Calculated properties

At the PET-OMAD-S (machine-learned potential) level, monoclinic GaAlBAs3 [#8] shows a Hill shear modulus of 48.76 GPa, a Young's modulus E in the Hill approximation of 122.0 GPa, a VRH Poisson's ratio of 0.251, an empirical Vickers hardness estimate of 7.363 GPa, a polycrystalline longitudinal sound velocity of 5.561 km/s and a v_t (polycrystal) of 3.207 km/s.